Simulation summary

r2SCAN+rVV10, corrected for spin-orbit coupling gives CsTa3O6(SeO3)2 (space group P-3m1) a heat of formation of -2.4 eV per atom.